Computed values

When Cu substituting for Nb in Sr2AlNbO6 in Fm-3m (1 in 4) is calculated with HSE06, the computed maximum gap around the Fermi energy is 3.400 eV and the computed gap between the highest occupied and lowest unoccupied levels is 0.881 eV.
When S on the O site (site 2 of 2) in LiC<sub>2</sub>HO<sub>2</sub> in P-1 (1 in 16) is calculated with r²SCAN+D3(BJ) (remark: doubtful: the cell isn't fully relaxed), the computed maximum gap around the Fermi energy is 2.154 eV and the computed gap between the highest occupied and lowest unoccupied levels is 2.154 eV.
We ran HSE06 on As<sub>2</sub>Ga<sub>4</sub>InP<sub>3</sub> in I-4m2 and found that its computed maximum gap around the Fermi energy is 1.678 eV and its computed gap between the highest occupied and lowest unoccupied levels is 1.678 eV.
When SbSe2Tl (monoclinic, P21) is measured, the band gap is 0.82 eV (single crystal). We ran rev-vdW-DF2 on SbSe<sub>2</sub>Tl in P1 and found that its computed maximum gap around the Fermi energy is 0.416 eV and its computed gap between the highest occupied and lowest unoccupied levels is 0.416 eV.